Calculated properties

- Ti4Rh5Al (P4/mmm): hybrid DFT (HSE06) (remark: doubtful: it includes the strain energy of another functional's geometry) E_form -1.01 eV per atom
- Ag4 Zr1 (Immm): SCAN+rVV10 (remark: doubtful: it includes the strain energy of another functional's geometry) E_form -0.05 eV per atom
- Ge3 Si1 Sn3 (Cm): DFT (LDA) (remark: doubtful: it includes the strain energy of another functional's geometry) E_form 0.07 eV per atom
- Ir2 Si1 Sr2 (C2/c): DFT (r2SCAN) E_form -0.64 eV per atom
- Fe1 Pd2 Pt2 (Cm): DFT (r2SCAN) E_form -0.17 eV per atom
- Hf2 Si2 W1 (P4/mbm): r²SCAN+SOC (remark: doubtful: it includes the strain energy of another functional's geometry) E_form -0.75 eV per atom
- Al3 Ga1 In3 N7 (Cm): PET-OMAD-S (machine-learned potential) E_form -0.68 eV per atom
- K6AsBi (P-6m2): SCAN+rVV10 E_form -0.43 eV per atom